rhombohedral InBi3Se6 in R3m by HSE06 with spin-orbit coupling -> Rashba-like share of the spin pattern at the top of the valence band (HSE06 hybrid functional) 100 %
orthorhombic NbCu3Te2Se2 in Cmm2 by HSE06 with spin-orbit coupling -> Rashba-like share of the spin pattern at the top of the valence band (HSE06 hybrid functional) 93 %